With B2GP-PLYP-D3(BJ)//ωB97X-D3(BJ), we obtain for the gas-phase dissociative electron attachment e⁻ + InMe(NMe2) → In(NMe2)⁻ + CH3 (remark: not checked against measurements) a thermochemical threshold at 0 K of 0.58 eV. With CCSD(T)//ωB97X-D3(BJ), we obtain for the gas-phase ion-pair formation e⁻ + MoOCl(NH2) → MoCl(NH2)⁺ + O⁻ + e⁻ (remark: not checked against measurements; some of this molecule's thresholds have a large triples correction; a ground state's spin is unsure) a thermochemical threshold at 0 K of 12.91 eV. With r2SCAN-D4//ωB97X-D3(BJ), we obtain for the gas-phase dissociative ionization e⁻ + GeCl2(NH3) → GeCl2⁺ + NH3 + 2 e⁻ (remark: not checked against measurements) a thermochemical threshold at 0 K of 10.88 eV. Calculations on the reaction PtCl(CO)(g) + e⁻ → Pt(CO)⁺(g) + Cl⁻(g) + e⁻ with PBE0-D3(BJ)//ωB97X-D3(BJ) (remark: not checked against measurements) yield a thermochemical threshold at 0 K of 8.86 eV. With B2GP-PLYP-D3(BJ)//ωB97X-D3(BJ), we obtain for the gas-phase dissociative ionization e⁻ + TaF5(SMe2) → TaF5⁺ + Me2S + 2 e⁻ (remark: not checked against measurements) a thermochemical threshold at 0 K of 14.47 eV. With B2GP-PLYP-D3(BJ)//ωB97X-D3(BJ), we obtain for the loss of H⁻ from AlH3(CO) on gas-phase electron attachment to leave neutral AlH2(CO) (remark: not checked against measurements) a thermochemical threshold at 0 K of 2.64 eV. Calculations on the gas-phase dissociative electron attachment e⁻ + nOctSH → CH3CH2CH2CH2CH2CH2CH2⁻ + CH2SH (parent molecule: 1-octanethiol) with PBE0-D3(BJ)//ωB97X-D3(BJ) (remark: not checked against measurements) yield a thermochemical threshold at 0 K of 3.49 eV. Calculations on Lu–I bond cleavage on electron attachment to gas-phase LuI giving I⁻ and neutral Lu with PBE0-D3(BJ)//ωB97X-D3(BJ) (remark: not checked against measurements; an atom's spin-orbit lowering may be too small) yield a thermochemical threshold at 0 K of 0.98 eV. Calculations on the gas-phase ion-pair formation e⁻ + SiMe(OMe)3 → SiMe(OMe)2⁺ + OCH3⁻ + e⁻ with ωB97M-V//ωB97X-D3(BJ) (remark: not checked against measurements) yield a thermochemical threshold at 0 K of 9.62 eV. With B2GP-PLYP-D3(BJ)//ωB97X-D3(BJ), we obtain for the gas-phase dissociative ionization e⁻ + ZnCl2(NMe3) → ZnCl2⁺ + NMe3 + 2 e⁻ (remark: not checked against measurements) a thermochemical threshold at 0 K of 12.83 eV. With PBE0-D3(BJ)//ωB97X-D3(BJ), we obtain for the gas-phase dissociative ionization e⁻ + NHMe → CH3⁺ + NH + 2 e⁻ (parent molecule: methylaminyl radical) (remark: not checked against measurements) a thermochemical threshold at 0 K of 13.35 eV. With PBE0-D3(BJ)//ωB97X-D3(BJ), we obtain for the gas-phase dissociative electron attachment e⁻ + Mo(NtBu)H → MoH⁻ + NtBu (remark: not checked against measurements; a ground state's spin is unsure) a thermochemical threshold at 0 K of 3.53 eV.